mTASK run on Pt2Ni8Ga (C2/m, #12) finished: magnetization M = 0.56 μB per atom
hybrid DFT (HSE06) run on CaIrO4 (C2/c, #15) finished: magnetization M = 0.17 μB per atom
DFT (LDA) run on VPt3S2Se6 (Pm, #6), ultrathin sheet, 1L finished: magnetization M = 0.07 μB per atom
hybrid DFT (HSE06) run on Ca2Cr3O8 (C2/m), (110) surface, 15.3 Å film finished: magnetization M = 0.46 μB per atom
r2SCAN+D3(BJ) run on HfVS2Se2 (C2/m), sheet, 2 layers finished: magnetization M = 0.18 μB per atom
vdW-DF2 run on TaMn2B4(0 1 0) surface (Immm, #71), film 6.2 angstroms in thickness finished: magnetization M = 0.48 μB per atom
DFT (LDA) run on MnCoNi2(1 0 0) surface (I4/mmm, #139), film 3.5 angstroms in thickness finished: magnetization M = 1.74 μB per atom
DFT-PBEsol run on CoNi2B(1 1 0) surface (Cmcm, #63), film 10.3 angstroms in thickness finished: magnetization M = 0.39 μB per atom
hybrid DFT (HSE06) run on FePt2Ni6(0 0 1) surface (C2/m, #12), film 7.2 angstroms in thickness (remark: doubtful: the cells may be in different spin or electronic states, so their differences needn't come from the stated change) finished: magnetization M = 1.04 μB per atom
hybrid DFT (HSE06) run on Na3HoCl6(0 1 0) surface (P21/c, #14), film 3.6 angstroms in thickness finished: magnetization M = 0.40 μB per atom
DFT-PBEsol run on Ni7Zn3(0 1 0) surface (C2/m, #12), film 7.2 angstroms in thickness finished: magnetization M = 0.19 μB per atom
vdW-DF run on Co6Pd (I4/mmm), (100) surface, 6.3 Å film finished: magnetization M = 1.54 μB per atom
DFT-PBEsol run on NaMn3O6(0 1 0) surface (C2/m, #12), film 4.2 angstroms in thickness finished: magnetization M = 1.00 μB per atom
hybrid DFT (HSE06) run on CoNi3(11-20) surface (P-6m2, #187), film 3.7 angstroms in thickness (remark: doubtful: the cells may be in different spin or electronic states, so their differences needn't come from the stated change) finished: magnetization M = 1.17 μB per atom
DFT (r2SCAN) run on Co5Pt3Ge4 (Pm, #6) finished: magnetization M = 0.55 μB per atom
DFT-PBEsol run on Ir2Ni5Ga(1 1 0) surface (Fmmm, #69), film 4.2 angstroms in thickness finished: magnetization M = 0.33 μB per atom
DFT-PBEsol run on NaTiAlTaO6 (R3, #146) finished: magnetization M = 0.10 μB per atom
DFT-PBEsol run on In2MnZr2S6(0 1 0) surface (C2/m, #12), film 5.4 angstroms in thickness (remark: not the ground state) finished: magnetization M = 0.26 μB per atom
PBEsol+SOC run on Ir3Co (R-3m, #166) finished: magnetization M = 0.39 μB per atom
PBEsol+SOC run on UCuC2(1 0 0) surface (P4/nmm, #129), film 3.5 angstroms in thickness finished: magnetization M = 0.29 μB per atom
HSE12s run on Cs2VCl4Br2(1 0 1) surface (I4/mmm, #139), film 11.9 angstroms in thickness finished: magnetization M = 0.11 μB per atom
DFT-PBEsol run on Co2Pt3Ni (P-3m1, #164) finished: magnetization M = 0.87 μB per atom
DFT (r2SCAN) run on Dy2Pd2Cd (P4/mbm, #127) (remark: doubtful: the cell isn't fully relaxed) finished: magnetization M = 1.94 μB per atom
DFT-PBEsol run on SrLaNiO4(1 0 0) surface (I4mm, #107), film 9.5 angstroms in thickness finished: magnetization M = 0.11 μB per atom
DFT (r2SCAN) run on RuCo2Ag(11-20) surface (P3m1, #156), film 6.6 angstroms in thickness finished: magnetization M = 1.23 μB per atom
DFT-PBEsol run on Mn2Pd6Ag(0 0 1) surface (C2/m, #12), film 7.8 angstroms in thickness (remark: not the ground state) finished: magnetization M = 1.05 μB per atom
BLYP run on IrCo5Ni (I4mm, #107) finished: magnetization M = 1.19 μB per atom
rVV10 run on VSn2S2Se4 (Cm, #8) finished: magnetization M = 0.09 μB per atom
DFT (r2SCAN) run on Hf2Co4Ga3 (C2/m), (010) surface, 4.3 Å film finished: magnetization M = 0.32 μB per atom
DFT-PBEsol run on Cr2Ru4BeSn (P4/mmm) finished: magnetization M = 0.29 μB per atom
DFT (LDA) run on LiCeCu2P2 (P-3m1, #164) finished: magnetization M = 0.12 μB per atom
DFT (r2SCAN) run on TaRuCoGa (F-43m), (110) surface, 8.5 Å film finished: magnetization M = 0.23 μB per atom